Computed values

bare Mo(110), reaction [C6H6N]* + Si(OH)(OtBu)3 → OH* + [C6H6N]Si(OtBu)3* (Si(OH)(OtBu)3 = tris(tert-butoxy)(hydroxy)silane) at a full inhibitor layer of aniline (bound by aniline → C6H6N* + ½ H2; 2.6 per nm²), less one molecule per cell,, 1.54 nm² cell | r2SCAN+rVV10 | net Bader charge of the reacting Mo atom at the TS 0.31 e | net Bader charge of the reacting N atom at the TS -1.41 e | net Bader charge of the reacting Si atom at the TS 3.29 e | net Bader charge of the reacting O atom at the TS -1.28 e
wurtzite CoO(0001) with 5.7 bridging OH per nm² (a model of cobalt's native oxide), MoO2Cl2 adsorbed on a full inhibitor layer of acetylacetone (enol) (bound by Hacac + OH* → C5H7O2* + H2O; 2.8 per nm²), less one molecule per cell,, 1.40 nm² cell, gas at 10 Pa | transition-state theory on HSE06-D3(BJ)//r2SCAN+rVV10 (remark: not checked against measurements; with estimated vibrations) | common logarithm of the fraction of sites occupied by the intact molecule at equilibrium at 400 °C, disregarding reactions 0.0
pristine W(110), reaction HfCl4 → HfCl3* + Cl* at a full inhibitor layer of benzoic acid (bound by PhCOOH → C7H5O2* + ½ H2; 2.0 per nm²), lateral cell area: 1.48 nm² | rev-vdW-DF2//r2SCAN+rVV10 (remark: not checked against measurements; the inhibitors move aside, over an unknown barrier) | reaction energy with the products still adsorbed, referenced to the separated reactants -0.66 eV
non-crystalline HfO2 with an areal fluorine density of 6.7 atoms nm⁻², HfCl4 adsorbed, lateral cell area: 1.19 nm² | transition-state theory on ωB97M-V//r2SCAN+rVV10 (remark: not checked against measurements; includes a rearrangement of the surface; one patch of a glass that a learned potential made; the slab has a lower form) | Arrhenius parameter Ea of molecular desorption at 250 °C 1.95 eV | log10(k_des/s⁻¹) for molecular desorption at 150 °C -5.7 | log10(k_des/s⁻¹) for molecular desorption at 250 °C -1.2 | log10(k_des/s⁻¹) for molecular desorption at 350 °C 1.8 | log10(k_des/s⁻¹) for molecular desorption at 450 °C 3.9
pristine Co(0001), reaction Ru(EtCp)2 → C14H17Ru* + H* (by C-H scission; Ru(EtCp)2 = bis(ethylcyclopentadienyl)ruthenium) at a full inhibitor layer of trimethoxy(propyl)silane (bound by Si(nPr)(OMe)3 → SiC6H15O3* + ½ H2; 1.4 per nm²), less one molecule per cell,, lateral cell area: 1.47 nm² | r2SCAN+rVV10 (remark: not checked against measurements) | reaction energy with the products still adsorbed, referenced to the separated reactants -0.86 eV
bare TiN(100), reaction GaCl3 → GaCl2* + Cl* at a full inhibitor layer of aniline (bound by aniline → C6H6N* + ½ H2; 4.5 per nm²), less one molecule per cell,, 1.78 nm² cell | rev-vdW-DF2//r2SCAN+rVV10 (remark: not checked against measurements) | reaction energy with the products still adsorbed, referenced to the separated reactants -2.27 eV
La2O3(0001) (hexagonal, hydroxylated, 10.0 OH/nm²), reaction Ru(tmm)(CO)3 → RuC7H6O3* (in which the surface's O-H bond parts; Ru(tmm)(CO)3 = tricarbonyl(trimethylenemethane)ruthenium), A = 1.20 nm², P = 10 Pa | transition-state theory on HSE06-D3(BJ)//r2SCAN+rVV10 (remark: r2SCAN+rVV10 missed its lab check on sticking probabilities; includes a rearrangement of the surface; the product can fall back, so it assumes a further step that takes 1 s; the slab has a lower form; the surface has many forms, and lower ones may exist) | log10(r_net / s⁻¹) per site at 150 °C, competing reactions neglected 0.5 | log10(r_net / s⁻¹) per site at 250 °C, competing reactions neglected -1.9 | log10(r_net / s⁻¹) per site at 350 °C, competing reactions neglected -4.0 | log10(r_net / s⁻¹) per site at 450 °C, competing reactions neglected -5.5
pristine Cu(111), reaction [C4H10O3P]* + HfI4 → I* + [C4H10O3P]HfI3* at a full inhibitor layer of butylphosphonic acid (bound by BuPO3H2 → PC4H10O3* + ½ H2; 5.4 per nm²), less one molecule per cell,, lateral cell area: 1.48 nm² | optB88-vdW//r2SCAN+rVV10 (remark: not checked against measurements; the reference layer relaxed to a lower form) | reaction energy with the products still adsorbed, referenced to the separated reactants -0.33 eV
Si(110) slab with one H adsorbed on each Si atom of the top layer, reaction Si-H* + HfCp(NMe2)3 → Si-Hf(NMe2)3* + CpH (HfCp(NMe2)3 = (cyclopentadienyl)tris(dimethylamido)hafnium), lateral cell area: 1.25 nm² | r2SCAN+rVV10 | dTS(H–C) of the bond formed in the reaction 1.14 Å | dTS(Hf–Si) of the bond formed in the reaction 3.57 Å | dTS(Si–H) of the bond cleaved in the reaction 2.57 Å | lower bound on the saddle-point imaginary frequency 28 cm⁻¹
pristine Ru(0001), reaction HfCp2Me2 → Hf(C5H5)Me2* + C5H5* (HfCp2Me2 = bis(cyclopentadienyl)dimethylhafnium) at a full inhibitor layer of acetic acid (bound by AcOH → C2H3O2* + ½ H2; 7.6 per nm²), A = 1.57 nm², P = 10 Pa | transition-state theory on r2SCAN+rVV10 (remark: not checked against measurements; a structure isn't fully relaxed; a surface atom is drawn up, over an unknown barrier; from a constrained structure, not a true saddle; the inhibitors move aside, over an unknown barrier; the top may be a constrained point on the way into the layer; with estimated vibrations) | base-10 logarithm of the Arrhenius A factor for reaction from the adsorbed precursor state in s⁻¹ at 250 °C 10.6 | log10 of the surface reaction rate constant relative to the adsorbed state, k in s⁻¹, T = 250 °C -55.0
amorphous MoO3 with 4.1 OH/nm² (model of the native oxide on Mo), reaction Ru(tmm)(CO)3 → Ru(tmm)(CO)2* + CO (Ru(tmm)(CO)3 = tricarbonyl(trimethylenemethane)ruthenium) at a full inhibitor layer of (dimethylamino)trimethylsilane (bound by SiMe3(NMe2) + H* → SiC3H9* + C2H7N; 2.7 per nm²), A = 1.46 nm², P = 10 Pa | transition-state theory on rev-vdW-DF2//r2SCAN+rVV10 (remark: not checked against measurements; one patch of a glass that a learned potential made; with estimated vibrations) | log10 of the surface reaction rate constant relative to the adsorbed state, k in s⁻¹, T = 250 °C -5.7 | log10 of the rate constant of the reverse reaction in s⁻¹ at 250 °C 9.7 | log10 of the reactive uptake coefficient at 250 °C -20.3
rutile SnO2(110) bearing 4.7 on-top (terminal) OH and 4.7 bridging OH per square nanometre, reaction O-H* + MoF6 → O-MoF5* + HF, A = 1.29 nm², P = 10 Pa | transition-state theory on r2SCAN+rVV10 (remark: not checked against measurements; other bonds change too; sensitive to the slab's thickness) | activation energy from the local Arrhenius slope for gaseous product desorption at 250 °C 0.70 eV | log10 of the prefactor of desorption of the gaseous product in s⁻¹ at 250 °C 15.3 | base-10 logarithm of the product desorption rate constant in s⁻¹ at 250 °C 8.5
a-SiO2 slab with 4.1 surface OH per nm², MoCl5 adsorbed on a full inhibitor layer of phenol (bound by phenol + OH* → C6H5O* + H2O; 4.1 per nm²), less one molecule per cell,, lateral cell area: 1.45 nm² | optB88-vdW//r2SCAN+rVV10 (remark: not checked against measurements; one patch of a glass that a learned potential made; the slab has a lower form) | E_ads of the molecule (negative = bound) -0.88 eV
a-Al2O3 slab with 7.2 surface OH per nm², reaction SiPh(OMe)3 → SiPh(OMe)2* + OMe* (with one of the surface's OH pulled off it and onto the Si, so that the unit has no bond to the surface; SiPh(OMe)3 = trimethoxy(phenyl)silane), A = 2.22 nm², P = 10 Pa | transition-state theory on optB88-vdW//r2SCAN+rVV10 (remark: r2SCAN+rVV10 missed its lab check on sticking probabilities; a higher saddle may lie on the way; a product has no bond to the surface, and might desorb; one patch of a glass that a learned potential made; the product can fall back, so it assumes a further step that takes 1 s; the slab has a lower form; with estimated vibrations) | log10(r_net / s⁻¹) per site at 150 °C, competing reactions neglected -5.6 | log10(r_net / s⁻¹) per site at 250 °C, competing reactions neglected -5.0 | log10(r_net / s⁻¹) per site at 350 °C, competing reactions neglected -6.8 | log10(r_net / s⁻¹) per site at 450 °C, competing reactions neglected -8.2
amorphous WO3 with 4.1 OH/nm² (model of the native oxide on W), reaction O-H* + HfCl4 → O-HfCl3* + HCl at a full inhibitor layer of 3-hexyne (bound by hexyne + H* → C6H11*; 2.7 per nm²), less one molecule per cell,, lateral cell area: 1.46 nm² | HSE06-D3(BJ)//r2SCAN+rVV10 (remark: not checked against measurements; one patch of a glass that a learned potential made) | transition-state energy relative to the separated reactants -0.33 eV | Ea from the adsorbed state 0.60 eV | shift of the transition-state energy by the inhibitor, inhibited less uninhibited surface, each at its best site 0.53 eV | reaction energy to the fully separated products, referenced to the separated reactants -0.09 eV
disordered RuO2/Ru(0001) with 3.8 OH nm⁻², a stand-in for ruthenium's native oxide, reaction [C4H11O3P]* + Ru(tmm)(CO)3 → [C4H11O3P]Ru(tmm)(CO)2* + CO (Ru(tmm)(CO)3 = tricarbonyl(trimethylenemethane)ruthenium) at a full inhibitor layer of butylphosphonic acid (bound by BuPO3H2 + OH* → PC4H10O3* + H2O; 3.8 per nm²), lateral cell area: 1.57 nm² | r2SCAN+rVV10 (remark: one patch of a glass that a learned potential made) | interatomic distance between the reacting ruthenium and oxygen atoms at the transition state 2.69 Å | interatomic distance between the reacting ruthenium and carbon atoms at the transition state 2.93 Å
β-Si3N4(0001) with 6.0 OH and 6.0 NH per nm², carrying the product of O-H* + Mo(PhEt)2 → O-Mo(PhEt)(PhEt·H)*, reaction Mo(PhEt)(PhEt·H)* + H2 → Mo(PhEt·H)(H2)* + PhEt (with the co-reactant's H-H bond parted), 1.50 nm² cell | optB88-vdW//r2SCAN+rVV10 (remark: not checked against measurements; a lower path may exist; from a constrained structure, not a true saddle; the products lie above the transition state; the reference surface relaxed to a lower form; the slab has a lower form; the surface rearranged as it relaxed) | Ea from the adsorbed state 1.20 eV | transition-state energy relative to the separated reactants 1.10 eV
clean copper (111) versus OH-terminated amorphous HfO2 (6.7 OH/nm²), initial uptake of (cyclopentadienyl)trimethoxohafnium with no inhibitor, precursor pressure of 10 Pa | transition-state theory on r2SCAN+rVV10 (no better than guessing on published processes) (remark: this method missed its lab check on sticking probabilities; first steps on ideal surfaces, not a film's selectivity; one patch of a glass that a learned potential made; this approach missed its lab check on selectivity; uptake on HfO2 may be too high) | log10 of the Cu(111)/HfO2 uptake rate ratio at 150 °C -1.2
Si0.5Ge0.5(100)-(2×1) with the dangling bond of each dimer atom saturated by one H, reaction Si-H* + MoF6 → Si-F* + MoHF5, lateral cell area: 1.22 nm² | rev-vdW-DF2//r2SCAN+rVV10 (remark: r2SCAN+rVV10 missed its lab check on barriers; one random arrangement of the alloy; the path was followed in a higher electronic state) | transition-state energy relative to the separated reactants 0.32 eV
4H-SiC(0001), with one OH on each top Si atom, reaction O-H* + Hf(OtBu)4 → O-Hf(OtBu)3* + tBuOH (Hf(OtBu)4 = tetrakis(tert-butoxo)hafnium), 1.80 nm² cell | rev-vdW-DF2//r2SCAN+rVV10 (remark: r2SCAN+rVV10 missed its lab check on barriers; on the hexagonally stacked one of this polytype's two terraces) | Ea from the adsorbed state 0.70 eV | transition-state energy relative to the separated reactants -0.01 eV
H-terminated Ge(100)-(2×1), one H per surface dimer atom, reaction Ge-H* + SiHCl3 → Ge-Cl* + SiH2Cl2, A = 1.28 nm², P = 10 Pa | transition-state theory on HSE06-D3(BJ)//r2SCAN+rVV10 (remark: r2SCAN+rVV10 missed its lab check on sticking probabilities) | log10(r_net / s⁻¹) per site at 150 °C, competing reactions neglected -11.2 | log10(r_net / s⁻¹) per site at 250 °C, competing reactions neglected -9.0 | log10(r_net / s⁻¹) per site at 350 °C, competing reactions neglected -7.5 | log10(r_net / s⁻¹) per site at 450 °C, competing reactions neglected -6.3
bare Cu(111) versus α-cristobalite SiO2(101) with 4.9 Si-H per nm², initial uptake of tetrakis(ethylmethylamido)hafnium with no inhibitor, precursor pressure of 10 Pa | transition-state theory on r2SCAN+rVV10 (no better than guessing on published processes) (remark: this method missed its lab check on sticking probabilities; first steps on ideal surfaces, not a film's selectivity; the limits are for a further step that takes 1 s or no time; this approach missed its lab check on selectivity; uptake on Cu(111) may be too high) | lower limit of log10 of the uptake rate on Cu(111) over that on H-terminated cristobalite at 150 °C 8.9 | lower limit of log10 of the uptake rate on Cu(111) over that on H-terminated cristobalite at 250 °C 9.2 | lower limit of log10 of the uptake rate on Cu(111) over that on H-terminated cristobalite at 350 °C 9.3 | upper estimate of the decadic logarithm of the uptake-rate ratio of Cu(111) to H-terminated cristobalite SiO₂ at 150 °C 18.7 | upper estimate of the decadic logarithm of the uptake-rate ratio of Cu(111) to H-terminated cristobalite SiO₂ at 250 °C 17.1 | upper estimate of the decadic logarithm of the uptake-rate ratio of Cu(111) to H-terminated cristobalite SiO₂ at 350 °C 15.9
pristine Pt(111), reaction [C5H4N]* + Ru(tmm)(CO)3 → [C5H4N]Ru(tmm)(CO)2* + CO (Ru(tmm)(CO)3 = tricarbonyl(trimethylenemethane)ruthenium) at a full inhibitor layer of pyridine (bound by pyridine → C5H4N* + ½ H2; 4.2 per nm²), less one molecule per cell,, lateral cell area: 1.67 nm² | optB88-vdW//r2SCAN+rVV10 (remark: not checked against measurements; from a constrained structure, not a true saddle) | transition-state energy relative to the separated reactants 3.29 eV | Ea from the adsorbed state 4.01 eV
clean CoSi2(111) terminated by a Si-Co-Si trilayer, reaction [C6H6N]* + Ru(tmm)(CO)3 → [C6H6N]Ru(tmm)(CO)2* + CO (Ru(tmm)(CO)3 = tricarbonyl(trimethylenemethane)ruthenium) at a full inhibitor layer of aniline (bound by aniline → C6H6N* + H*; 3.6 per nm²), less one molecule per cell,, A = 1.10 nm², P = 10 Pa | transition-state theory on r2SCAN+rVV10 (remark: not checked against measurements; a lower path may exist; from a constrained structure, not a true saddle; with estimated vibrations) | log10(r_net / s⁻¹) per site at 150 °C, competing reactions neglected -23.1 | log10(r_net / s⁻¹) per site at 250 °C, competing reactions neglected -19.3 | log10(r_net / s⁻¹) per site at 350 °C, competing reactions neglected -16.6